Calculations on PdPtAl (P63/mmc) with r2SCAN meta-GGA yield a theoretical band gap of 0.0 eV.
With HSE06 hybrid DFT, we obtain for FePoBr6 (P-1) a theoretical band gap of 2.8 eV.
With HSE06 hybrid DFT, we obtain for Cs2SiAs2 (Ibam) a theoretical band gap of 1.8 eV.
Calculations on CsKCdH4 (Cmcm) with HSE06 hybrid DFT yield a theoretical band gap of 3.8 eV.
With r2SCAN meta-GGA, we obtain for SrLa4Mg5 (P4/mmm) a theoretical band gap of 0.0 eV.
Calculations on C10H9Cl4N3Pt (P21/m) with HSE06 hybrid DFT yield a theoretical band gap of 2.2 eV.
Calculations on BaNiHfS3 (Cmcm) with HSE06 hybrid DFT yield a theoretical band gap of 0.4 eV.
Calculations on CsKNpCl6 (P-31c) with HSE06 hybrid DFT yield a theoretical band gap of 3.6 eV.
Calculations on SmOBr (samarium oxybromide) (P4/nmm) with HSE06 hybrid DFT (remark: 4f levels left out) yield a theoretical band gap of 5.6 eV.
With HSE06 hybrid DFT, we obtain for SmBr3 (samarium(III) bromide) (Cmcm) (remark: 4f levels left out) a theoretical band gap of 3.7 eV.
With GW (G0W0 from r2SCAN), we obtain for Cr2TiO5 (Cmcm) a theoretical band gap of 2.5 eV.
Calculations on AgSeO3 (P-1) with HSE06 hybrid DFT yield a theoretical band gap of 1.8 eV.